Calculated properties

[r2SCAN + Landauer transport] Cl impurity in the coherent twin boundary (Σ3 [1-10](111) symmetric tilt) of FCC Rh, substitutional solute on the Rh site, 1.33 atoms nm⁻² (remark: this method missed its lab check on pure metals' clean boundaries; may not be converged): ΔRA relative to the clean boundary = 0.0818 fΩ m², area-normalized resistance = 0.155 fΩ m², mean electron reflection probability = 25.6 %, area-normalized Landauer conductance = 1.646 ×10¹⁵ S/m²
[r2SCAN] SnO2 in P42/mnm, cleavage on the (110) plane, rutile-type structure, cut between atomic planes 0.75 Å apart, with O outermost on both sides (remark: not checked against measurements): relaxed cleavage energy (sum over both faces, 1×1 cell) = 2.69 J m-2, sum of the unrelaxed surface energies of the two cleavage faces (γ_1 + γ_2) = 3.46 J m-2, theoretical cohesive strength for rigid-block separation = 27.4 GPa, separation δ at maximum traction = 0.45 Å, rigid separation energy per cut bond = 2.33 eV
[r2SCAN ΔSCF on HSE06 geometries] amorphous In2O3 capped with amorphous HfO2, In atom (bonded to 5 O at 2.07 to 2.24 Å; 3.1 Å from the defect's centre; 3.3 Å into the amorphous In2O3 from the interface) at an O vacancy with added N (charge +4; spin moment 1 μB; 0.3 Å into the amorphous In2O3 from the interface) in a stack (remark: atoms' shifts narrowly missed their lab check; one small model of the interface; the mean of any spin-split line; includes a wider rearrangement of the stack; atoms move off their sites): ΔBE (In 3d, same atom, with defect minus without) = 0.89 eV
[RPBE//rev-vdW-DF2] Ru(MeCp)2 adsorbed on Ru(0001) precovered with 7.5 NH per nm², 1.59 nm² of surface per periodic cell (remark: the same calculation in rev-vdW-DF2 missed its lab check on clean surfaces; the layer has a lower arrangement that the search missed; it binds differently on the clean surface): adsorption energy penalty vs. the clean surface (positive = weaker binding) = -0.18 eV
[harmonic transition-state theory on rev-vdW-DF2] SiCl4* ⟶ SiCl3* + Cl* on a 10.1 nm⁻² Pt-precovered, Si-terminated PtSi(011) surface (b < a < c), 1.58 nm² of surface per periodic cell (remark: this method missed its lab check on clean surfaces' barriers): log10 k_fwd (s⁻¹) at 200 °C = 9.8, log10 k_fwd (s⁻¹) at 300 °C = 10.2, log10 k_fwd (s⁻¹) at 400 °C = 10.5, log10 of the fraction of gas-phase collisions with the surface that lead to reaction at 300 °C = -0.7
[PBEsol on HSE06 geometries] c-Si, Te_Si-Te_Si complex, charge +1, spin 1/2, about C3v symmetry, nucleus: Si with 4 Si at 2.35 to 2.36 Å, 4.49 Å from the atom with the most spin, mean of 3 alike (remark: probably depends on the cell's size; the isotropic part lacks core polarization): Fermi-contact hyperfine coupling a for silicon-29 = -21.0 MHz, ²⁹Si anisotropic HFCC A_aniso (A∥ = A_iso + 2A_aniso) = -0.16 MHz
[LAK on r2SCAN geometries] amorphous InGaO_x (In/Ga = 1/1), Ga atom (bonded to 4 O; 2.65 Å from the defect) at interstitial H (charge -1; as H on metal; nearest metals Ga at 1.7 Å, In at 1.8 Å, Ga at 2.7 Å, In at 3.1 Å and Ga at 3.3 Å) (remark: such values missed their lab check; a learned potential made the glass; usually not the lowest form at this charge; includes a lasting rearrangement of the glass): C_Q(⁷¹Ga) = -19.5 MHz
[HSE06 ΔSCF on r2SCAN+rVV10 geometries] clean GaN(10-10), Cl atom (in Cl2HSi; bonded to Si) of reacted SiHCl3 (split into Cl2HSi (on Ga and N) and Cl (on Ga)), adsorbate coverage of 1.01 per nm² (remark: not checked against measurements; other products may be lower): Cl 2p3/2 core-electron binding energy shift (ΔCEBE) relative to Cl bound to Si in an isolated SiHCl3 molecule = -1.76 eV